DFT results

Within r²SCAN+rVV10, triclinic ordered TiSnW0.5Mo0.5O7 (No. 2) is found to have a bulk modulus B_0 of 107 GPa.